Crystal	Symmetry	System	Theory	Remark	Result
NaSeO₄	#2	-	MACE-MPA-0 (machine-learned potential)	-	E_form -1.07 eV per atom
MgYLa2O	P4/mmm	-	DFT-PBEsol	-	electron-phonon resistivity at 300 K 32.7 μΩ·cm
Ga₃AlNAs₃	#6	(001) biaxial strain, ε = +0.5%	DFT-PBEsol	-	E(ε) − E(0) 0.519 meV/atom; half-trace of the in-plane stress tensor (compression negative) 0.868 GPa
HfTi2Mo	Immm	-	MACE-MPA-0 (machine-learned potential)	without LO-TO splitting	highest optical phonon frequency at Γ 232 cm⁻¹
MgSiO₃	#11	-	r2SCAN+rVV10	-	effective mass of electrons 0.44 m_e
La₂IrPd	#38	-	HISS	-	average DOS within approximately ±0.2 eV of the Fermi level 0.492 states/eV per atom; avg. Fermi velocity v_F 5.619 10⁵ m/s
Nb₂MoAu	#225	-	DFT-r2SCAN	-	D_calc 11.49 g cm⁻³; average distance from each atom to its closest neighbor 2.822 Å; lattice parameter a 6.516 Å; average Nb-site bond length (8 nearest neighbors) 2.822 Å
TiRh₅	#65	+2% uniaxial strain parallel to [001]	r2SCAN-L	-	calculated band gap E_g 0.00 eV